{"formula": "Cd2SSe", "sg": "P3m1", "case": "V_S^{0}, 36-site supercell, all Δμ = 0 relative to the elemental phases", "xc": "r2SCAN", "remark": "doubtful: it includes the strain energy of another functional's geometry", "formation energy E_f [eV]": 3.41}